Calculated properties

PBEsol+DMFT gives manganese scandium oxide (MnSc₂O) in R3m a largest lasting moment of a d shell in the paramagnet of 3.384 μB and a largest instantaneous moment of a d shell of 3.577 μB.